Simulation summary

[r²SCAN] (V_N + 2H) defect near the interface of Si3N4 on the polar surfaces of GaN, 1.4 Å into the amorphous Si3N4 from interface 2, the N face, (000-1), of GaN against Si3N4 (remark: one site in one model; one charge is only metastable; the passivant doesn't stay bonded at the defect; the same calculation in HSE06 missed its lab check): E(+3/+2) − EV, with EV of GaN = 2.71 eV, E(+2/+1) − EV, with EV of GaN = -0.59 eV